First-principles data

When the (0001) surface of Na3As-type Rb3As (P63/mmc) (10.9 Å film) is calculated with DFT-r2SCAN, the electron affinity χ is 1.6 eV. When a (11-20)-oriented InGa2Al2Sb5 surface (R3m, No. 160) (t_film = 8.9 Å) is calculated with DFT (LDA), the electron affinity χ is 4.1 eV. We ran DFT-PBEsol on a (11-20)-oriented AgGaSeTe surface (P3m1, No. 156) (t_film = 5.8 Å) and found that its electron affinity χ is 4.4 eV. We ran DFT-PBEsol on a (110)-oriented Cs2NiO2 surface (I4/mmm, No. 139) (t_film = 9.2 Å) and found that its electron affinity χ is 2.8 eV. When a sheet of InGaS2 (R3m) (3 layers) is calculated with DFT-r2SCAN (remark: doubtful), the electron affinity χ is 5.0 eV. When a (11-20)-oriented Ge5SiC2 surface (P3m1, No. 156) (t_film = 9.0 Å) is calculated with DFT-PBE, the electron affinity χ is 4.3 eV. We ran DFT-PBEsol on a (11-20)-oriented Cs2PtCl3I3 surface (R3m, No. 160) (t_film = 8.0 Å) and found that its electron affinity χ is 4.4 eV. We ran PBE+D3(BJ) on a 2D slab of Ga3P3H2 (R3m, No. 160) (2-layer slab) (remark: doubtful) and found that its electron affinity χ is 2.2 eV.